Crystal	Symmetry	Method	Result
La₂MnSnSe₅	Cmc2₁	r²SCAN	mean spins with what they induce (Mn) 4.9 μB
NaCrTiO₄	Imma	r²SCAN+U	mean spins with what they induce (Cr) 3 μB